Calculated properties

Q: What does r²SCAN give for monoclinic InAu2PtBa8 (P2/m)?
A: The volume is 50.1 Å³ per atom.

Task: estimate the HSE06 result for orthorhombic SnCsI3 (Pnma).
Answer: theoretical least direct gap 1.06 eV, theoretical band gap with spin-orbit coupling 0.72 eV and theoretical least direct gap with spin-orbit coupling 0.72 eV

Q: What does r²SCAN give for monoclinic HfRbCsO3 (C2/c)?
A: The mean Bader basin volume (Cs) is 36.4 Å³, the mean Bader basin volume (Rb) is 24.6 Å³, the mean Bader basin volume (Hf) is 11.7 Å³ and the mean Bader basin volume (O) is 18.2 Å³.

Task: estimate the r²SCAN result for Ag7S5 (C2/m).
Answer: interband ε2 (3 eV) 2.5 and interband ε2 (5 eV) 7.1

Q: What does r²SCAN give for Li7IrO6 (R3)?
A: The electrons per atom (filled shells, Ir 5d) is 6.4, the band centre from the valence band top (filled shells, Ir 5d) is -4.61 eV, the electrons per atom (filled shells, O 2p) is 5.2 and the band centre from the valence band top (filled shells, O 2p) is -3.41 eV.

Q: What does HSE06 give for NaPaF6 (Fm-3m)?
A: The theoretical least direct gap is 7.00 eV, the theoretical band gap with spin-orbit coupling is 6.61 eV and the theoretical least direct gap with spin-orbit coupling is 6.63 eV.

Task: estimate the r²SCAN result for monoclinic Al2GaLi3O6 (C2/m).
Answer: nearest neighbours (Al–O) 1.92 Å, nearest neighbours (Ga–O) 1.98 Å and nearest neighbours (Li–O) 2.07 Å

Task: estimate the r²SCAN result for Ni6IrZn (P4/mmm) (remark: metallic, and in good metals electrons carry most of the heat).
Answer: bulk over shear modulus 2.13, longitudinal sound speed 5.57 km/s, transverse sound speed 2.99 km/s, mean sound speed 3.34 km/s, Debye temperature 443 K and minimum lattice thermal conductivity 1.3 W/(m K)

Q: What does r²SCAN give for Y2CoRuGa (Imm2)?
A: The log moment slope with log volume is 2.37 and the hydrostatic bulk modulus is 92.5 GPa.

Task: estimate the HSE06 result for monoclinic Y2ErK3O6 (C2/m) (remark: 4f levels left out).
Answer: theoretical band gap 5.62 eV

Task: estimate the r²SCAN result for monoclinic TiInMnSe3 (P21/m).
Answer: elastic constant (C44) 7.7 GPa, elastic constant (C55) 20.6 GPa, elastic constant (C66) 28.5 GPa, elastic constant (C15) 1.4 GPa, elastic constant (C25) 1.6 GPa and elastic constant (C35) 1.4 GPa

Task: estimate the r²SCAN+rVV10 result for tetragonal UFr2S4 (I4/mmm).
Answer: mean Bader basin volume (Fr) 42.9 Å³, mean Bader basin volume (U) 17.4 Å³ and mean Bader basin volume (S) 32.3 Å³